According to RPBE on r2SCAN geometries, an extra Ga atom in amorphous Ti38B25N37 (relaxed from the largest voids, mean over sites) (remark: not checked against measurements; a learned potential made the glass) has an E_sol (ref. bulk Ga) of 1.27 eV.
At the r2SCAN+rVV10 level, one He atom in glassy GeSe2 (guest in the most stable position of one cell, its centre 3.45 Å from the nearest atom of the empty glass, nearest guest–host pair He–Se at 3.47 Å) (remark: not checked against measurements; a learned potential made the glass) shows a ΔE_sol (free gas → dissolved state, negative if exothermic) of -0.02 eV and a change in zero-point energy on dissolution of 0.02 eV.
At the r²SCAN level, an extra Hf atom in amorphous W64B20N16 (relaxed from the largest voids, mean over sites) (remark: not checked against measurements; a learned potential made the glass) shows an E_sol (ref. bulk Hf) of -0.79 eV.
At the r²SCAN level, the V_W–Ar complex in WN (Pm-3m, no. 221) (Ar in a W vacancy surrounded by 3 W and 7 N, N host atoms displaced from ideal sites, vacancy creation included, Ar supplied as gas, removed W to pure W) (remark: not checked against measurements) shows a dissolution energy neglecting zero-point vibrations of 7.46 eV and an E_sol (with ZPE) of 7.51 eV.
At the RPBE on r2SCAN geometries level, Na substituting for Ta (Na_Ta) in Ta5N6 (P63/mcm, no. 193) (most stable of the symmetry-inequivalent sites) (remark: not checked against measurements) shows a Na impurity formation energy, referenced to bulk Na and bulk Ta of 0.15 eV.
According to r²SCAN, an extra tin atom in porous organosilicate glass (SiCOH) with a 2:3 methyl-to-Si ratio (net charge +1, Fermi energy at midgap, cell average over ground-state sites) (remark: not checked against measurements; the glass is a bond-switching model) has an E_sol (ref. bulk Sn) of 2.44 eV and a solution energy relative to a free tin atom of -0.69 eV.
According to optB86b-vdW on r2SCAN geometries, Au substituting for Ir (Au_Ir) in IrSi (Pnma, no. 62) (remark: not checked against measurements) has an Au impurity formation energy, referenced to bulk Au and bulk Ir of 0.94 eV.
According to RPBE on r2SCAN geometries, Mn substituting for Os (Mn_Os) in OsAl (Pm-3m, no. 221) (Δμ_i ≤ 0 and vacancy E_f ≥ 0 as the only bounds on the rich limits, no limits from other compounds) (remark: not checked against measurements) has a Mn impurity formation energy in the Os-rich limit, referenced to bulk Mn of -0.06 eV and a Mn impurity formation energy in the Al-rich limit, referenced to bulk Mn of -0.79 eV.
At the PBEsol on rescaled r2SCAN geometries level, the V_Hf–Cl complex in HfN (Fm-3m, no. 225) (Cl coordination: 6 N + 4 Hf, vacancy E_f included, Cl ref.: HCl with H2 evolved, Hf ref.: pure element) (remark: not checked against measurements) shows a dissolution energy neglecting zero-point vibrations of 6.53 eV and a ZPE-corrected solution energy (ZPE from r2SCAN) of 6.53 eV.
At the r²SCAN level, Hf substituting for W (Hf_W) in WC (P-6m2, no. 187) (remark: not checked against measurements; may not be converged with the cell's size) shows a Hf impurity formation energy, referenced to bulk Hf and bulk W of 0.74 eV.
At the r²SCAN level, a single interstitial V atom in a-Pd80Si20 (inserted into the largest voids, then relaxed, average over sites) (remark: not checked against measurements; a learned potential made the glass) shows an E_sol (ref. bulk V) of 0.21 eV and a transition-state solution energy for the easiest hop, relative to bulk vanadium of 1.12 eV.
At the RPBE on r2SCAN geometries level, Nb on Cu's site in CuAl2 (I4/mcm) (rich limits set by the pure elements or spontaneous vacancies, ignoring other compounds) (remark: not checked against measurements) shows a Nb impurity formation energy in the Cu-rich limit, referenced to bulk Nb of 1.57 eV and a Nb impurity formation energy in the Al-rich limit, referenced to bulk Nb of 1.11 eV.
At the rev-vdW-DF2 on r2SCAN+rVV10 geometries level, one H2 molecule in glassy As2Se3 (guest in the most stable position of one cell, its centre 3 Å from the nearest atom of the empty glass, nearest guest–host pair H–Se at 3.00 Å) (remark: not checked against measurements; a learned potential made the glass) shows a ΔE_sol (free gas → dissolved state, negative if exothermic) of -0.07 eV.
At the r²SCAN level, interstitial C (C_i) in Ta4N3 (I4/mmm, no. 139) (lowest-energy site, C coordinated by 6 Ta, C from CH4 with H2 released) (remark: not checked against measurements) shows a dissolution energy neglecting zero-point vibrations of 0.95 eV and an E_sol (with ZPE) of 0.40 eV.
According to RPBE on r2SCAN geometries, La substituting for Si (La_Si) in CoSi2 (Fm-3m, no. 225) (remark: not checked against measurements) has a La impurity formation energy, referenced to bulk La and bulk Si of 3.00 eV.
According to HSE06 on r2SCAN geometries, borosilicate glass with 4 B per 15 Si and one extra Ir atom (net charge +3, Fermi energy at midgap, cell average over ground-state sites) (remark: not checked against measurements; the glass is a bond-switching model) has a solution energy relative to a free iridium atom of 4.43 eV.